First-principles data

| Crystal | Space group | System | Functional | Result |
|---|---|---|---|---|
| Cd5SSe2Te2 | R3m | - | GGA-PBE | lattice parameter a 4.470 Å; c-axis length 54.80 Å; crystallographic density Dx 5.291 g/cm3; nearest-neighbor distance averaged over all atoms 2.687 Å; shortest interatomic contact 2.564 Å |
| V6SiAs | Pm-3 | - | r²SCAN | lattice parameter a 4.698 Å |
| wurtzite ZnO | P63mc | P substituting for O, 1 in 18 | GGA-PBEsol | lattice parameter a 3.260 Å; c-axis length 5.315 Å; ⟨d⟩ from the doped site to its 4 NNs 2.239 Å; volumetric strain based on volume per atom 3.110 % |
| ZrFe2PbO6 | R3 | Ca-on-Pb substitution (Ca(Pb)), 1/4 substitution | GGA-PBE | lattice parameter a 5.438 Å; c-axis length 14.24 Å; ⟨d⟩ from the doped site to its 6 NNs 2.420 Å; volumetric strain based on volume per atom -1.074 % |